Crystal, Symmetry, Case, Method, Remark, Ionization potential [eV]
AgHS, Ama2, "(1 1 0) facet, 4.3 Å film", HSE, -, 6.15
PtIrBaO6, P312, "(11-20) facet, 7.9 Å film", GGA-PBEsol, -, 5.69
TiHf3S5Se3, -, "neutral missing Se atom (site 1 of 3) in a sheet, 36-atom cell", HISS, doubtful, 6.51
InK3Br4, I4/mmm, "(1 0 0) facet, 9.8 Å film", LDA, -, 5.08
LaHBr2, P6_3/mmc, "2D form, 3 layers", r2SCAN+D3(BJ), -, 7.42
MgSbSe2I, C2/m, "(1 0 0) facet, 13.2 Å film", r²SCAN, -, 5.69
BiCdS2Cl, C2/m, "(1 1 0) facet, 11.3 Å film", MS-PBEl, -, 6.06
Cs2GeI4, I4/mmm, "(1 0 0) facet, 11.6 Å film", GGA-PBEsol, -, 4.73
K2CsCl3, Immm, "(0 1 0) facet, 9.8 Å film", optPBE-vdW, -, 6.10
GaS2, P-1, "2D form, 2 layers", vdW-DF-cx, -, 4.85
LaCu2F6, C2/m, "(110) surface, 3.7 Å film", GGA-PBEsol, -, 5.24
CdRb2F4, I4/mmm, "(0 0 1) facet, 20.7 Å film", GGA-PBEsol, -, 5.77
ZnCd3S2Te2, P3m1, "(11-20) facet, 10.7 Å film", N12-SX, -, 5.72
Al2CaTe4, -, "slab model of the (100) surface, about 12 Å thick (on the ordered crystal's own axes), with S for the outermost Te", HSE12, -, 6.25
CdHg3ZnSe5, Imm2, "(100) surface, 8.5 Å film", HSE, -, 5.93
Th2S2SeH2, -, 2D form, GGA-PBEsol, -, 7.13